## amorphous indium gallium zinc oxide with an atomic ratio of In:Ga:Zn = 5:1:3, O atom (bonded to 2 In and 1 Ga at 1.80 to 2.19 Å), no defects, quench #6
r2SCAN with semicore states results
remark: such values missed their lab check; a learned potential made the glass
C_Q(¹⁷O): 6.02 MHz

## amorphous Ga-Zn oxide (Ga:Zn = 1:5), O atom (bonded to 1 Ga and 3 Zn; 3.53 Å from the defect) at an O vacancy (charge +2; the missing O was bonded to 1 Ga and 2 Zn; nearest metals Ga at 2.4 Å, Zn at 2.7 Å, Zn at 2.7 Å, Zn at 2.7 Å and Zn at 2.8 Å)
r2SCAN results
remark: such values missed their lab check; a learned potential made the glass
C_Q(¹⁷O): 4.29 MHz
electric field gradient asymmetry parameter: 0.74

## amorphous In-Ga oxide (In:Ga = 1:5), O atom (bonded to 4 Ga at 1.88 to 2.17 Å), defect-free, quenched sample 5
LAK on r2SCAN geometries results
remark: such values missed their lab check; a learned potential made the glass
C_Q(¹⁷O): -1.89 MHz

## amorphous In-Ga oxide (In:Ga = 1:2), O atom (bonded to 3 Ga; 3.02 Å from the defect) at interstitial H (charge -1; as H on metal; nearest metals Ga at 1.7 Å, In at 1.9 Å, In at 2.4 Å, Ga at 2.9 Å and Ga at 3.4 Å)
HSE06 on r2SCAN geometries results
remark: such values missed their lab check; a learned potential made the glass; usually not the lowest form at this charge
C_Q(¹⁷O): 6.09 MHz

## amorphous indium gallium zinc oxide with an atomic ratio of In:Ga:Zn = 2:3:1, O atom (bonded to 2 In and 1 Ga; 3.67 Å from the defect) at an O vacancy (charge 0; the missing O was bonded to 2 Ga and 1 Zn; nearest metals Ga at 1.6 Å, Ga at 1.7 Å, Zn at 2.7 Å, Ga at 3.4 Å and Zn at 3.5 Å)
HSE06 on r2SCAN geometries results
remark: such values missed their lab check; a learned potential made the glass
C_Q(¹⁷O): 5.33 MHz

## amorphous indium gallium zinc oxide with an atomic ratio of In:Ga:Zn = 1:3:2, O atom (bonded to 2 Ga and 1 Zn; to 3 Ga and 1 Zn without the defect; 2.89 Å from the defect) at interstitial H (charge +1; as a hydroxyl; nearest metals Zn at 2.2 Å, Zn at 2.4 Å, In at 2.6 Å, Zn at 2.6 Å and Ga at 2.9 Å)
r2SCAN results
remark: such values missed their lab check; a learned potential made the glass; the sign means little, as η is near 1
C_Q(¹⁷O): -3.01 MHz
electric field gradient asymmetry parameter: 0.93

## Ga-Zn-O in the amorphous phase (Ga:Zn at. ratio 1:1), O atom (bonded to 2 Ga and 1 Zn; 2.53 Å from the defect) at an O vacancy holding one H (charge -1; as H on metal; the missing O was bonded to 1 Ga and 3 Zn; nearest metals Zn at 1.7 Å, Ga at 1.7 Å, Zn at 1.8 Å, Zn at 2.1 Å and Zn at 3.7 Å)
r2SCAN results
remark: such values missed their lab check; a learned potential made the glass; it may ionize in a larger cell; metals trap two of the electrons
C_Q(¹⁷O): 4.81 MHz
electric field gradient asymmetry parameter: 0.27

## In-Zn-O in the amorphous phase (In:Zn at. ratio 1:2), O atom (bonded to 1 In and 3 Zn; 3.45 Å from the defect) at an O vacancy (charge +2; the missing O was bonded to 3 Zn; nearest metals Zn at 2.1 Å, Zn at 2.2 Å, Zn at 2.8 Å, Zn at 2.8 Å and Zn at 3.2 Å)
HSE06 on r2SCAN geometries results
remark: such values missed their lab check; a learned potential made the glass; the sign means little, as η is near 1
C_Q(¹⁷O): -1.56 MHz

## Ga2O3 (amorphous), O atom (bonded to 3 Ga; 2.74 Å from the defect) (the lower in coupling of 2 such) at interstitial H (charge -1; as H on metal; nearest metals Ga at 1.6 Å, Ga at 1.8 Å, Ga at 2.8 Å, Ga at 2.8 Å and Ga at 3.0 Å)
HSE06 on r2SCAN geometries results
remark: such values missed their lab check; a learned potential made the glass; usually not the lowest form at this charge; includes a lasting rearrangement of the glass
C_Q(¹⁷O): 4.99 MHz

## amorphous indium gallium zinc oxide with an atomic ratio of In:Ga:Zn = 10:1:1, O atom (bonded to 3 In; 3.99 Å from the defect) at an O vacancy (charge +2; the missing O was bonded to 2 In and 1 Zn; nearest metals Zn at 2.2 Å, In at 2.3 Å, In at 2.9 Å, Ga at 3.0 Å and In at 3.6 Å)
HSE06 on r2SCAN geometries results
remark: such values missed their lab check; a learned potential made the glass
C_Q(¹⁷O): 4.44 MHz

## amorphous In-Ga-Zn oxide (In:Ga:Zn = 5:1:6), O atom (of a hydroxyl; neighbours Zn at 2.02 Å (which has 4 O), In at 2.12 Å (5 O), In at 2.37 Å (6 O); H at 0.972 Å; 0.97 Å from the defect) at two interstitial H from a split H2 (charge 0; as one H on metal and a hydroxyl; the metals nearest to either H are Zn at 1.7 Å, Zn at 1.8 Å, In at 2.7 Å, Zn at 2.7 Å and Zn at 2.7 Å)
LAK on r2SCAN geometries results
remark: such values missed their lab check; a learned potential made the glass
C_Q(¹⁷O): -6.23 MHz
electric field gradient asymmetry parameter: 0.21

## amorphous Ga-Zn oxide (Ga:Zn = 5:1), O atom (of a hydroxyl; neighbours Ga at 2.08 Å (which has 6 O), Zn at 2.08 Å (3 O), Ga at 2.18 Å (5 O); H at 0.997 Å; 1.0 Å from the defect) at interstitial H (charge -1; as a hydroxyl; nearest metals Zn at 2.2 Å, Ga at 2.6 Å, Ga at 2.7 Å, Ga at 2.8 Å and Ga at 2.9 Å)
r2SCAN results
remark: such values missed their lab check; a learned potential made the glass; metals trap two of the electrons; includes a lasting rearrangement of the glass
C_Q(¹⁷O): -4.31 MHz
electric field gradient asymmetry parameter: 0.36

## In-Zn-O in the amorphous phase (In:Zn at. ratio 2:1), O atom (bonded to 3 In; 3.09 Å from the defect) at interstitial H (charge +1; as a hydroxyl; nearest metals In at 2.6 Å, In at 2.6 Å, In at 2.9 Å, In at 3.4 Å and In at 3.5 Å)
r2SCAN results
remark: such values missed their lab check; a learned potential made the glass; the sign means little, as η is near 1
C_Q(¹⁷O): -1.92 MHz
electric field gradient asymmetry parameter: 0.95

## amorphous indium gallium zinc oxide with an atomic ratio of In:Ga:Zn = 3:2:1, O atom (bonded to 1 In and 2 Ga; 2.65 Å from the defect) at an O vacancy holding one H (charge -1; as H on metal; the missing O was bonded to 2 In and 2 Ga; nearest metals Ga at 1.7 Å, Ga at 1.9 Å, In at 2.9 Å, In at 3.4 Å and In at 3.4 Å)
r2SCAN results
remark: such values missed their lab check; a learned potential made the glass; it may ionize in a larger cell; metals trap two of the electrons, and in HSE06 such forms are almost never as stable as charge +1; includes a lasting rearrangement of the glass
C_Q(¹⁷O): 4.73 MHz
electric field gradient asymmetry parameter: 0.74

## amorphous Ga-Zn oxide (Ga:Zn = 2:1), O atom (bonded to 3 Ga and 1 Zn; to 2 Ga and 1 Zn without the defect; 3.95 Å from the defect) at an O vacancy (charge +2; the missing O was bonded to 2 Ga and 1 Zn; nearest metals Ga at 2.0 Å, Ga at 2.3 Å, Zn at 2.5 Å, Ga at 3.1 Å and Ga at 3.4 Å)
HSE06 on r2SCAN geometries results
remark: such values missed their lab check; a learned potential made the glass; includes a lasting rearrangement of the glass; the sign means little, as η is near 1
C_Q(¹⁷O): 3.42 MHz

## amorphous In-Zn oxide (In:Zn = 5:1), O atom (bonded to 3 In and 1 Zn at 2.05 to 2.35 Å), defect-free, quenched sample 7
LAK on r2SCAN geometries results
remark: such values missed their lab check; a learned potential made the glass
C_Q(¹⁷O): 1.84 MHz

## amorphous indium gallium zinc oxide with an atomic ratio of In:Ga:Zn = 4:1:1, O atom (bonded to 4 In; 3.29 Å from the defect) at interstitial H (charge -1; as a hydroxyl; nearest metals In at 2.6 Å, In at 2.7 Å, In at 2.7 Å, In at 3.0 Å and In at 3.1 Å)
HSE06 on r2SCAN geometries results
remark: such values missed their lab check; a learned potential made the glass; it may ionize in a larger cell; metals trap two of the electrons, and in HSE06 such forms are almost never as stable as charge +1; the sign means little, as η is near 1
C_Q(¹⁷O): 2.51 MHz

## amorphous indium gallium zinc oxide with an atomic ratio of In:Ga:Zn = 2:1:3, O atom (bonded to 2 In and 2 Zn; 3.20 Å from the defect) at an O vacancy (charge 0; the missing O was bonded to 1 In and 3 Zn; nearest metals In at 1.4 Å, Zn at 1.9 Å, Zn at 2.0 Å, Zn at 2.2 Å and Zn at 3.2 Å)
HSE06 on r2SCAN geometries results
remark: such values missed their lab check; a learned potential made the glass
C_Q(¹⁷O): 2.38 MHz

## In-Ga-O in the amorphous phase (In:Ga at. ratio 1:1), O atom (bonded to 2 In and 1 Ga; 3.19 Å from the defect) at interstitial H (charge -1; as H on metal; nearest metals Ga at 1.7 Å, In at 1.8 Å, Ga at 2.7 Å, In at 3.1 Å and Ga at 3.3 Å)
r2SCAN results
remark: such values missed their lab check; a learned potential made the glass; usually not the lowest form at this charge; includes a lasting rearrangement of the glass
C_Q(¹⁷O): 5.07 MHz
electric field gradient asymmetry parameter: 0.38

## amorphous indium gallium zinc oxide with an atomic ratio of In:Ga:Zn = 1:1:2, O atom (bonded to 2 Ga and 1 Zn; 3.19 Å from the defect) at an O vacancy (charge +2; the missing O was bonded to 4 Zn; nearest metals Zn at 2.2 Å, Zn at 2.5 Å, Zn at 2.6 Å, Ga at 3.3 Å and Ga at 3.6 Å)
LAK on r2SCAN geometries results
remark: such values missed their lab check; a learned potential made the glass
C_Q(¹⁷O): 5.88 MHz

## amorphous indium gallium zinc oxide with an atomic ratio of In:Ga:Zn = 1:4:1, O atom (bonded to 2 Ga and 1 Zn; to 1 In and 2 Ga without the defect; 2.58 Å from the defect) at an O vacancy (charge +2; the missing O was bonded to 2 Ga and 1 Zn; nearest metals Zn at 2.0 Å, Ga at 2.3 Å, Ga at 2.6 Å, In at 3.0 Å and Ga at 3.7 Å)
HSE06 on r2SCAN geometries results
remark: such values missed their lab check; a learned potential made the glass; includes a lasting rearrangement of the glass
C_Q(¹⁷O): 5.62 MHz

## Ga-Zn-O in the amorphous phase (Ga:Zn at. ratio 1:2), O atom (neighbours Ga at 1.81 Å (which has 4 O), Ga at 1.82 Å (4 O), Zn at 2.01 Å (4 O); 3.4 Å from the defect) at an O vacancy holding one H (charge +1; as H on metal; the missing O was bonded to 1 Ga and 3 Zn; nearest metals Zn at 1.8 Å, Zn at 1.9 Å, Zn at 2.8 Å, Ga at 3.0 Å and Zn at 3.2 Å)
r2SCAN results
remark: such values missed their lab check; a learned potential made the glass; includes a lasting rearrangement of the glass
C_Q(¹⁷O): 4.65 MHz
electric field gradient asymmetry parameter: 0.78

## low-density a-InGaZnO4 model with ρ = 4.75 g·cm⁻³, O atom (bonded to 3 In; 2.38 Å from the defect) at an O vacancy holding one H (charge -1; as H on metal; the missing O was bonded to 3 In; nearest metals In at 1.7 Å, In at 1.7 Å, In at 2.2 Å, Zn at 3.1 Å and Zn at 3.3 Å)
r2SCAN results
remark: such values missed their lab check; a learned potential made the glass; it may ionize in a larger cell; metals trap two of the electrons, and in HSE06 such forms are almost never as stable as charge +1
C_Q(¹⁷O): 3.76 MHz
electric field gradient asymmetry parameter: 0.56

## amorphous indium gallium zinc oxide with an atomic ratio of In:Ga:Zn = 2:1:2, O atom (bonded to 2 In and 2 Zn; to 2 In and 1 Zn without the defect; 2.98 Å from the defect) at an O vacancy with one H 3.2 Å away (charge -1; as H on metal; the missing O was bonded to 1 In, 1 Ga and 2 Zn; the metals nearest to the vacant site are Ga at 1.5 Å, In at 1.9 Å, Zn at 2.2 Å, In at 3.0 Å and In at 3.6 Å)
LAK on r2SCAN geometries results
remark: such values missed their lab check; a learned potential made the glass; metals trap two of the electrons, and in HSE06 such forms are almost never as stable as charge +1
C_Q(¹⁷O): -2.28 MHz

## In2O3 (amorphous), O atom (bonded to 4 In; 3.22 Å from the defect) at an O vacancy (charge +2; the missing O was bonded to 3 In; nearest metals In at 2.0 Å, In at 2.1 Å, In at 2.2 Å, In at 3.4 Å and In at 3.6 Å)
LAK on r2SCAN geometries results
remark: such values missed their lab check; a learned potential made the glass; the sign means little, as η is near 1
C_Q(¹⁷O): -2.60 MHz

## In-Zn-O in the amorphous phase (In:Zn at. ratio 1:5), O atom (bonded to 4 Zn at 1.86 to 2.03 Å), no defects, quench #4
LAK on r2SCAN geometries results
remark: such values missed their lab check; a learned potential made the glass
C_Q(¹⁷O): -2.69 MHz

## amorphous indium gallium zinc oxide with an atomic ratio of In:Ga:Zn = 1:1:4, O atom (bonded to 4 Zn; 3.61 Å from the defect) at interstitial H (charge -1; as a hydroxyl; nearest metals Zn at 2.3 Å, Zn at 2.5 Å, Zn at 2.5 Å, Zn at 2.6 Å and Ga at 2.9 Å)
r2SCAN results
remark: such values missed their lab check; a learned potential made the glass; it may ionize in a larger cell; metals trap two of the electrons, and in HSE06 such forms are almost never as stable as charge +1; includes a lasting rearrangement of the glass
C_Q(¹⁷O): -1.60 MHz
electric field gradient asymmetry parameter: 0.31

## amorphous indium gallium zinc oxide with an atomic ratio of In:Ga:Zn = 1:2:1, O atom (bonded to 2 In and 1 Ga; 2.89 Å from the defect) at interstitial H (charge -1; as a hydroxyl; nearest metals In at 2.7 Å, In at 2.9 Å, Ga at 3.1 Å, Ga at 3.2 Å and In at 3.2 Å)
r2SCAN results
remark: such values missed their lab check; a learned potential made the glass; metals trap two of the electrons, and in HSE06 such forms are almost never as stable as charge +1; includes a lasting rearrangement of the glass
C_Q(¹⁷O): 5.54 MHz
electric field gradient asymmetry parameter: 0.57

## In-Ga-O in the amorphous phase (In:Ga at. ratio 3:1), O atom (bonded to 3 In and 1 Ga at 1.89 to 2.25 Å), no defects, quench #5
r2SCAN with semicore states results
remark: such values missed their lab check; a learned potential made the glass
C_Q(¹⁷O): 1.13 MHz

## amorphous indium gallium zinc oxide with an atomic ratio of In:Ga:Zn = 3:1:1, O atom (bonded to 3 In; to 4 In without the defect; 2.68 Å from the defect) at an O vacancy holding one H (charge -1; as H on metal; the missing O was bonded to 2 In and 2 Zn; nearest metals Zn at 1.7 Å, In at 2.2 Å, Zn at 2.3 Å, In at 2.6 Å and Zn at 3.7 Å)
LAK on r2SCAN geometries results
remark: such values missed their lab check; a learned potential made the glass; it may ionize in a larger cell; metals trap two of the electrons, and in HSE06 such forms are almost never as stable as charge +1
C_Q(¹⁷O): 5.45 MHz

## In-Zn-O in the amorphous phase (In:Zn at. ratio 1:3), O atom (bonded to 1 In and 2 Zn at 1.94 to 2.09 Å), no defects, quench #7
LAK on r2SCAN geometries results
remark: such values missed their lab check; a learned potential made the glass
C_Q(¹⁷O): -4.49 MHz

## In-Ga-O in the amorphous phase (In:Ga at. ratio 2:1), O atom (bonded to 3 In and 1 Ga; 2.29 Å from the defect) at an O vacancy with one H 2.8 Å away (charge -1; as H on metal; the missing O was bonded to 2 In and 2 Ga; the metals nearest to the vacant site are In at 1.8 Å, Ga at 1.9 Å, In at 2.2 Å, Ga at 2.5 Å and Ga at 3.6 Å)
HSE06 on r2SCAN geometries results
remark: such values missed their lab check; a learned potential made the glass; metals trap two of the electrons, and in HSE06 such forms are almost never as stable as charge +1; includes a lasting rearrangement of the glass; the sign means little, as η is near 1
C_Q(¹⁷O): 4.00 MHz